| Crystal | Case | Method | WF [eV] |
|---|---|---|---|
| WRh2Cu | (100) film, about 8 Å thick ({110} on the underlying tetragonal axes), with Ni for the outermost Cu | hybrid DFT (HSE06) | 4.74 |